Simulation summary

* wurtzite beryllium selenide, (11-20) in-plane biaxial strain of +3%: PBEsol on HSE06 bands+SOC (remark: doubtful) electron mobility averaged over all directions at 300 K 201.0 cm2/V·s, electron mobility (strain-plane average, 300 K) 243.8 cm2/V·s, 300 K electron mobility, perpendicular to the plane of strain 115.3 cm2/V·s
* zinc-blende cadmium sulfide, uniaxial [110] strain of +1%: PBEsol on HSE06 bands+SOC electron mobility averaged over all directions at 300 K 412.1 cm2/V·s, electron mobility along the stress direction at 300 K 419.1 cm2/V·s, average μ_e perpendicular to the stress direction at T = 300 K 408.6 cm2/V·s, isotropically averaged hole mobility (T = 300 K) 31.02 cm2/V·s, μ_h along the stress axis at 300 K 25.44 cm2/V·s, mean hole mobility transverse to the applied stress at 300 K 33.81 cm2/V·s [lab value: unstrained CdS (P63mc): hole mobility = 0.005 m²/(V s), or 50 cm²/(V s) (300 K, pure); unstrained CdS (sphalerite, F-43m): electron mobility = 20 cm²/(V s)]
* InGa2P2As in I-4m2, No. 119, (001) in-plane biaxial strain of +2.4%: PBEsol on HSE06 bands+SOC electron mobility averaged over all directions at 300 K 3652 cm2/V·s, electron mobility (strain-plane average, 300 K) 3748 cm2/V·s, 300 K electron mobility, perpendicular to the plane of strain 3460 cm2/V·s, isotropically averaged hole mobility (T = 300 K) 314.5 cm2/V·s, μ_h (strain-plane average, 300 K) 258.6 cm2/V·s, 300 K hole mobility in the direction normal to the strained plane 426.2 cm2/V·s
* BeZnSTe in R3m, No. 160, uniaxial [0001] strain of -0.8%: PBEsol on HSE06 bands+SOC electron mobility averaged over all directions at 300 K 116.2 cm2/V·s, electron mobility along the stress direction at 300 K 147.5 cm2/V·s, average μ_e perpendicular to the stress direction at T = 300 K 100.6 cm2/V·s, isotropically averaged hole mobility (T = 300 K) 190.9 cm2/V·s, μ_h along the stress axis at 300 K 71.34 cm2/V·s, mean hole mobility transverse to the applied stress at 300 K 250.7 cm2/V·s
* B3 magnesium telluride, uniaxial [110] strain of +1.2%: PBEsol on HSE06 bands+SOC electron mobility averaged over all directions at 300 K 432.9 cm2/V·s, electron mobility along the stress direction at 300 K 439.4 cm2/V·s, average μ_e perpendicular to the stress direction at T = 300 K 429.7 cm2/V·s, isotropically averaged hole mobility (T = 300 K) 36.32 cm2/V·s, μ_h along the stress axis at 300 K 24.33 cm2/V·s, mean hole mobility transverse to the applied stress at 300 K 42.31 cm2/V·s
* MgSnS2 in P3m1, No. 156: PBEsol on HSE06 bands+SOC electron mobility averaged over all directions at 300 K 26.38 cm2/V·s, μ_e in the basal plane at 300 K 28.99 cm2/V·s, electron mobility parallel to c at 300 K 21.16 cm2/V·s, isotropically averaged hole mobility (T = 300 K) 17.14 cm2/V·s, basal-plane μ_p at 300 K 9.846 cm2/V·s, μ_h,c (300 K) 31.72 cm2/V·s
* HfZrRh2As2 in R3m, No. 160: PBEsol on HSE06 bands+SOC electron mobility averaged over all directions at 300 K 86.37 cm2/V·s, μ_e in the basal plane at 300 K 86.30 cm2/V·s, electron mobility parallel to c at 300 K 86.53 cm2/V·s, isotropically averaged hole mobility (T = 300 K) 213.7 cm2/V·s, basal-plane μ_p at 300 K 208.7 cm2/V·s, μ_h,c (300 K) 223.6 cm2/V·s
* KInO2 in R3m, No. 160: PBEsol on HSE06 bands+SOC electron mobility averaged over all directions at 300 K 148.3 cm2/V·s, μ_e in the basal plane at 300 K 164.3 cm2/V·s, electron mobility parallel to c at 300 K 116.5 cm2/V·s
* ScGa2AlN4 in P-4m2, No. 115, (110) in-plane biaxial strain of -3%: PBEsol on HSE06 bands+SOC electron mobility averaged over all directions at 300 K 579.7 cm2/V·s, electron mobility (strain-plane average, 300 K) 515.3 cm2/V·s, 300 K electron mobility, perpendicular to the plane of strain 708.4 cm2/V·s, isotropically averaged hole mobility (T = 300 K) 83.22 cm2/V·s, μ_h (strain-plane average, 300 K) 85.17 cm2/V·s, 300 K hole mobility in the direction normal to the strained plane 79.34 cm2/V·s
* ordered Sc0.5Ga0.5N in P3m1, No. 156, uniaxial [1-100] strain of -4.5%: PBEsol on HSE06 bands+SOC electron mobility averaged over all directions at 300 K 857.9 cm2/V·s, electron mobility along the stress direction at 300 K 989.6 cm2/V·s, average μ_e perpendicular to the stress direction at T = 300 K 792.1 cm2/V·s, isotropically averaged hole mobility (T = 300 K) 38.66 cm2/V·s, μ_h along the stress axis at 300 K 83.22 cm2/V·s, mean hole mobility transverse to the applied stress at 300 K 16.38 cm2/V·s
* wurtzite CdTe in P63mc, +1.5% biaxial strain in the (11-20) plane: PBEsol on HSE06 bands+SOC electron mobility averaged over all directions at 300 K 1152 cm2/V·s, electron mobility (strain-plane average, 300 K) 1171 cm2/V·s, 300 K electron mobility, perpendicular to the plane of strain 1114 cm2/V·s, isotropically averaged hole mobility (T = 300 K) 105.7 cm2/V·s, μ_h (strain-plane average, 300 K) 71.94 cm2/V·s, 300 K hole mobility in the direction normal to the strained plane 173.3 cm2/V·s [lab value: unstrained CdTe (phase not stated): electron mobility = 1050 cm²/(V s) (298 K, intrinsic, nominal value), hole mobility = 100 cm²/(V s) (298 K, intrinsic, nominal value)]
* SnSi3 in P-4m2, -1.5% uniaxial strain along [100]: PBEsol on HSE06 bands+SOC (remark: doubtful) electron mobility averaged over all directions at 300 K 1894 cm2/V·s, electron mobility along the stress direction at 300 K 1307 cm2/V·s, average μ_e perpendicular to the stress direction at T = 300 K 2187 cm2/V·s, isotropically averaged hole mobility (T = 300 K) 2418 cm2/V·s, μ_h along the stress axis at 300 K 4719 cm2/V·s, mean hole mobility transverse to the applied stress at 300 K 1267 cm2/V·s